First-principles data

Ge3Sn8C (space group P3m1), +1.5% (0001) biaxial strain by DFT-r2SCAN -> calculated VBM–CBM gap 0.0 eV
Ge2Sb4SeTe7 (space group Pm), +2.25% shear strain between [010] and [001] by evGW@r2SCAN (remark: doubtful) -> calculated VBM–CBM gap 0.4 eV